First-principles data

With r²SCAN, we obtain for the (103) surface of TiPd2 (I4/mmm) a γ_surf of 1.87 J m-2.

Calculations on HgCd4Te5(11-26) (R3m) with r²SCAN+rVV10 (remark: perhaps lowered by a distortion) yield a γ_surf of 0.47 J m-2.

With r²SCAN+rVV10, we obtain for TiP2S6(111) (Fdd2) (remark: may be polar) a γ_surf of 0.29 J m-2.

Calculations on orthorhombic magnesium metasilicate perovskite(140) with r²SCAN+U yield a γ_surf of 1.16 J m-2.

Calculations on Mn5Ir(131) (Cmmm) with r²SCAN yield a γ_surf of 1.79 J m-2.

Calculations on the (110) surface of Ti5Si4 (P41212) with r²SCAN yield a γ_surf of 2.04 J m-2.

With r²SCAN, we obtain for the (0001) surface of Fe3Ir (P-6m2) a γ_surf of 2.15 J m-2.

Calculations on the (10-12) surface of ZrPdPb (P63/mmc) with r²SCAN yield a γ_surf of 1.07 J m-2.

Calculations on La2Rh5B4(133) (Fmmm) with r²SCAN yield a γ_surf of 1.73 J m-2.

With r²SCAN, we obtain for Ti3MoGa2(10-10) (P-3m1) a γ_surf of 2.33 J m-2.

With r²SCAN+rVV10, we obtain for stannite Cu2ZnSiTe4(103) (I-42m) a γ_surf of 0.58 J m-2.

Calculations on Zr2Ir(310) (I4/mcm) with r²SCAN yield a γ_surf of 1.94 J m-2.

Calculations on CaPb2Bi2(010) (Cmcm) with r²SCAN yield a γ_surf of 0.24 J m-2.

Calculations on the (211) surface of AgCu3V4O12 (Im-3) with r²SCAN yield a γ_surf of 0.78 J m-2.

With r²SCAN, we obtain for the (012) surface of Ti3Ru (Immm) a γ_surf of 2.34 J m-2.

With r²SCAN, we obtain for the (110) surface of NbNi (Cmcm) (no spin) a γ_surf of 2.48 J m-2.

With r²SCAN, we obtain for TiCoSi(101) (Pnma) a γ_surf of 2.28 J m-2.

Calculations on the (116) surface of YMn2GeSi (I4mm) with r²SCAN yield a γ_surf of 1.28 J m-2.

With r²SCAN, we obtain for BaNb4O6(100) (P4/mmm) a γ_surf of 1.42 J m-2.

With r²SCAN, we obtain for V2CAs MAX phase(10-11) a γ_surf of 1.79 J m-2.

Calculations on the (100) surface of Ca5Ni3 (C2/m) (no spin) with r²SCAN yield a γ_surf of 0.44 J m-2.

Calculations on Na3AlAs2(141) (Ibam) with r²SCAN yield a γ_surf of 0.47 J m-2.

Calculations on the (011) surface of KBaPS4 (Pnma) with r²SCAN yield a γ_surf of 0.22 J m-2.

With r²SCAN, we obtain for the (131) surface of Mg2Pt4Si3 (Cmce) a γ_surf of 1.21 J m-2.